First-principles data

When Be12Cr (I4/mmm) is calculated with r2SCAN+rVV10 (remark: doubtful: it includes the strain energy of another functional's geometry), the formation energy is -0.06 eV per atom.